Within G0W0@r2SCAN, with the vacuum from r2SCAN, the (100) facet of yttrium monoaluminate perovskite (remark: about 0.3 eV less on a face of like energy) is found to have an electron affinity by G0W0 at the most stable face of 0.17 eV and an ionisation energy by G0W0 at the most stable face of 8.54 eV.
The (110) facet of orthorhombic BaZn2Si2O7 (space group Cmcm, orthorhombic) was studied in G0W0@r2SCAN, with the vacuum from r2SCAN (remark: about 1.4 eV less on a face of like energy), where its electron affinity by G0W0 at the most stable face equals 2.52 eV and its ionisation energy by G0W0 at the most stable face equals 8.95 eV.
The (110) facet of tetragonal MgGa2GeN4 (space group I-42m, tetragonal) was studied in G0W0@r2SCAN, with the vacuum from r2SCAN (remark: from the mean of two faces 0.9 eV apart), where its electron affinity by G0W0 at the most stable face equals 3.24 eV and its ionisation energy by G0W0 at the most stable face equals 7.03 eV.
The (11-1) facet of monoclinic Be2Ge2As3P (space group C2, monoclinic) was studied in band alignment in G0W0 (on r2SCAN's bands), where its electron affinity by G0W0 at the most stable face equals 4.40 eV.
The (0001) surface of Ba3V2O8 (space group R-3m) was studied in G0W0@r2SCAN, with the vacuum from r2SCAN, where its electron affinity by G0W0 at the most stable face equals -0.28 eV and its ionisation energy by G0W0 at the most stable face equals 5.87 eV.